Computed values

Q: What does r2SCAN-D4//PBE0-D3(BJ) give for the gas-phase reaction TeCl(SMe) → TeCl + SMe (remark: not checked against measurements; spin-orbit coupling is treated only roughly)?
A: The reaction enthalpy for bond cleavage at 298 K is 214.8 kJ/mol.

Task: estimate the r2SCAN-D4//ωB97X-D3(BJ) result for the gas-phase ion-pair dissociation e⁻ + HCS → CH⁺ + S⁻ + e⁻ (remark: not checked against measurements).
Answer: thermodynamic threshold energy at 0 K 15.11 eV

Q: What does optB88-vdW//rev-vdW-DF2 give for NH2* + O* → NH* + OH* on Mo(110) (remark: not checked against measurements)?
A: The reaction energy for separately adsorbed reactants and products is 0.22 eV.

Task: estimate the B3LYP-D4/C-PCM result for the fourth transition state in the aqueous cleavage of the Si-N bond of Si(NH2)3-NHSiH3 (a cluster model of silicon nitride) by HF2⁻ with NH4⁺ (3 further explicit waters, etchant at 1 mol/L, its parts already together, associative path; at this point: Si-N breaks).
Answer: r(Si–N_leaving) 2.811 Å and magnitude of the imaginary frequency ν‡ 74 cm⁻¹

Q: What does TASK on r2SCAN geometries give for Si (Fd-3m) doped with 1.56 at.% substitutional In (7.7×10²⁰ cm⁻³) (periodic array of neutral dopants, at the undoped r2SCAN lattice, no spin-orbit coupling) (remark: the same calculation in HSE06 missed its lab check)?
A: The optical effective mass of the undoped host at the same hole concentration in the rigid-band approximation is 0.332 m_e and the unscreened plasmon energy of the undoped host at matched hole density in the rigid-band approximation (RBA) is 1.79 eV.

Q: What does DFT (r2SCAN) give for an O atom (bonded to 1 In, 1 Ga and 1 Zn; 3.01 Å from the defect) at interstitial H (charge -1; as H on metal; nearest metals In at 1.8 Å, In at 2.8 Å, Ga at 3.0 Å, Zn at 3.2 Å and In at 3.3 Å) in a-InGaZnO4 (low density, 5.24 g/cc) (remark: such values missed their lab check; a learned potential made the glass; usually not the lowest form at this charge; includes a lasting rearrangement of the glass)?
A: The ¹⁷O quadrupole coupling C_Q (eQV_zz/h) is 4.17 MHz and the asymmetry parameter of the nuclear quadrupole interaction is 0.31.

Q: What does ωB97M-V/C-PCM//B3LYP-D4 with no outer waters give for C2H3O2⁻ binding to [Al(H2O)6]³⁺ in water (giving [Al(C2H3O2)(H2O)5]²⁺ + H2O) (ligand, in any protonation state: acetate) (remark: the same calculation in ωB97M-V/SMD missed its lab check)?
A: The log stability constant (log₁₀ K) at 25 °C is 22.3.

Q: What does r2SCAN+rVV10 give for the tetragonal P42/nmc phase of HfO2 with 75% Zr on cation sites, the dopants filling neighbouring cation planes one after another, planes normal to the polar phase's b axis (stress-free, Zr24Hf8O64 cell)?
A: The min(a_pc, b_pc, c_pc) is 5.073 Å, the length of the middle pseudocubic axis is 5.073 Å and the longest edge of the pseudocubic cell is 5.195 Å.

Q: What does ωB97M-V with measured sublimation enthalpies give for the reaction 1/2 [RhCl(PF3)2]2(g) + 1/3 NH3(g) → Rh(s) + 2 PF3(g) + 1/6 N2(g) + HCl(g) (remark: this method missed its lab check)?
A: The enthalpy change of the reaction at 298 K is 0.76 eV.

Task: estimate the DFT (r2SCAN) result for fluorine substituting for oxygen in amorphous indium gallium zinc oxide (In:Ga:Zn = 3:1:1) (at an O site originally bonded to Zn at 1.96 Å, Zn at 2.06 Å, In at 2.08 Å, Zn at 2.14 Å, Fermi level at the conduction band minimum, against ½F2 and ½O2) (remark: a learned potential made the glass; not checked against measurements; one site in one model; the ion has left its site, so it's more like an interstitial near a neutral vacancy; in a larger cell the conduction band may take its electrons).
Answer: E_form, charge state -1 0.29 eV

Q: What does DFT (PBEsol) give for the band of the antisymmetric N-H stretch of NH2 bonded to Hf and N (one mode per cell) at the reacting site after the step O-HfCl3* + N2H4 → O-HfCl2(NHNH2)* + HCl (earlier: HfCl4 binds at O-H and loses Cl as HCl) on α-cristobalite SiO2(101) with a single-silanol density of 4.9 nm⁻² (1.6 nm² cell) (remark: such values missed their lab check in r2SCAN+rVV10; the product may have lower forms)?
A: The harmonic vibrational frequency is 3437 cm⁻¹.

Task: estimate the hybrid DFT (HSE06) result for the point defect As_O in monoclinic hafnium dioxide (space group P21/c, No. 14) (threefold O site, charge -1, As relaxed off the site).
Answer: on-site force constant of As along the softest direction 10.2 eV/Å², intermediate principal on-site spring constant k_mid of arsenic 12.6 eV/Å² and on-site force constant of As along the stiffest direction 32.4 eV/Å²

Q: What does r2SCAN ΔSCF on r2SCAN+rVV10 geometries give for a surface Ru atom (bonded to 9 Ru, and to N and Hf of the adsorbate; 0.2 Å above the adsorbate-free surface's top heavy atom) beside intact adsorbed Hf(NMe2)4 on bare Ru(0001) slab (coverage 0.99 per nm²) (remark: its lab check passed, but had no case like this)?
A: The Fermi-referenced Ru 3d5/2 XPS binding energy calibrated to a single measured peak is 279.76 eV, the ΔE_B(Ru 3d5/2) relative to the substrate line is -0.23 eV, the Ru 3d5/2 initial-state shift vs. the substrate line is -0.26 eV and the Ru 3d5/2 core-level shift from the substrate line (final-state part only) is 0.03 eV.

Q: What does r2SCAN-D4//ωB97X-D3(BJ) give for gaseous WBr⁻ (quintet, anion of: tungsten monobromide) (remark: a ground state's spin is unsure)?
A: The septet electronic energy relative to the quintet is -0.07 eV.

Task: estimate the r2SCAN-D4//PBE0-D3(BJ) result for the gas-phase reaction RhI → Rh + I (remark: not checked against measurements; spin-orbit coupling is treated only roughly; a ground state's spin is unsure; the program warned about an electronic state).
Answer: reaction enthalpy for bond cleavage at 298 K 297.1 kJ/mol

Task: estimate the r2SCAN+rVV10 result for Co/β-Mo2N(001) (single adatom, clean surface) (unreacted with the surface) (remark: this method missed its lab check; the slab's magnetism may be an artefact).
Answer: single-atom adsorption strength relative to the gas-phase atom (higher = more strongly bound) 3.76 eV